First-principles data

r2SCAN on r2SCAN+rVV10 geometries predicts that an unsupported ($\bar{1}$01) nanosheet comprising 8 cationic layers of m-ZrO$_{2}$ (P21/c) (exchange of one O for 2 F on both faces, 3 per face per 35 Å² cell) (remark: not checked against measurements) has a surface energy (mean of both faces, relative to the crystal and free HF and H2O at 0 K) of -1.1 J/m², an energy relative to the bulk monoclinic (P21/c) phase and free HF and H2O at 0 K of -305.6 meV per cation, an energy change from the bare film (per O replaced by 2 F, taking up HF and giving off H2O, negative if favorable) of -1.894 eV and a magnitude of the difference between its faces' vacuum levels of 0.00 eV.

r2SCAN+rVV10 gives a slab model of the orthorhombic Pca21 HfO$_{2}$ (110) surface (free-standing, 8 cation layers) (ε$_{biaxial}$ = -1.5%, bare slab, polar axis ∥ [001]) (remark: not checked against measurements) a surface energy (mean of both faces, relative to the equally strained crystal) of 2.2 J/m², an energy relative to the bulk monoclinic (P21/c) phase without strain of 666.2 meV per cation, an energy of the equally strained crystal that it was cut from relative to the bulk monoclinic (P21/c) phase without strain of 67.5 meV per cation and a magnitude of the difference between its faces' vacuum levels of 0.01 eV.

r2SCAN+rVV10 predicts that a slab model of the orthorhombic Pca21 Hf$_{0.5}$Zr$_{0.5}$O$_{2}$ (001) surface (free-standing, 6 cation layers) (polar c axis, layer-by-layer Hf/Zr ordering, coverage of 4 H$_{2}$O on each face with 1 H⁺ relocated from the positive to the negative face, both per 26 Å²) (remark: not checked against measurements) has a surface energy (mean of both faces, relative to the crystal and free H2O at 0 K) of -1.1 J/m², an energy relative to the bulk monoclinic (P21/c) phase and free H2O at 0 K of -255.4 meV per cation and an energy of the crystal that it was cut from relative to the bulk monoclinic (P21/c) phase of 39.3 meV per cation.